Simulation summary

Q: What does DFT (r2SCAN) give for Re on Hf's site in monoclinic HfO2 [P21/c] (net spin 2 μB at charge +1 and 3 μB at charge 0) (remark: a lower electronic state was found; such values missed their lab check)?
A: The relaxation energy (charge +1, from the geometry of charge 0) is 1.35 eV, the Huang Rhys factor (charge +1, from the geometry of charge 0) is 37, the effective phonon energy (charge +1, along the +1/0 configuration coordinate) is 32 meV, the relaxation energy (charge 0, from the geometry of charge +1) is 1.50 eV, the Huang Rhys factor (charge 0, from the geometry of charge +1) is 55 and the effective phonon energy (charge 0, along the +1/0 configuration coordinate) is 24 meV.

Q: What does hybrid DFT (HSE06) give for Ag_{i} in β-Si3N4 (net magnetization 0 μB (q = -1), 1 μB (q = -2)) (remark: one charge is never the lowest (negative U); from an extrapolated curve; such values missed their lab check)?
A: The relaxation energy (charge -2, from the geometry of charge -1) is 2.43 eV and the Huang Rhys factor (charge -2, from the geometry of charge -1) is 51.

Q: What does HISS give for the (Ge_{Si}–V_{Si}) defect complex in Si (net magnetization 1 μB (q = +1), 0 μB (q = 0)) (remark: the spin is unsure; a lower electronic state was found; from an extrapolated curve; such values missed their lab check)?
A: The relaxation energy (charge +1, from the geometry of charge 0) is 0.58 eV and the Huang Rhys factor (charge +1, from the geometry of charge 0) is 40.

Task: estimate the DD-r²SCAN result for the (H_{i}–N_{i}) defect complex in 4H-SiC (net magnetization 1 μB (q = +1), 0 μB (q = 0)) (remark: such values missed their lab check).
Answer: relaxation energy (charge +1, from the geometry of charge 0) 0.49 eV, Huang Rhys factor (charge +1, from the geometry of charge 0) 5.6, effective phonon energy (charge +1, along the +1/0 configuration coordinate) 82 meV, relaxation energy (charge 0, from the geometry of charge +1) 0.52 eV, Huang Rhys factor (charge 0, from the geometry of charge +1) 5.6 and effective phonon energy (charge 0, along the +1/0 configuration coordinate) 87 meV

Task: estimate the hybrid DFT (HSE06) result for interstitial Fe in alpha-quartz SiO2 [P3221] (net spin 3 μB at charge -1 and 2 μB at charge -2, in a metastable form at charge -1) (remark: such values missed their lab check).
Answer: relaxation energy (charge -1, from the geometry of charge -2) 1.34 eV, Huang Rhys factor (charge -1, from the geometry of charge -2) 49, effective phonon energy (charge -1, along the -1/-2 configuration coordinate) 22 meV, relaxation energy (charge -2, from the geometry of charge -1) 1.46 eV, Huang Rhys factor (charge -2, from the geometry of charge -1) 59 and effective phonon energy (charge -2, along the -1/-2 configuration coordinate) 20 meV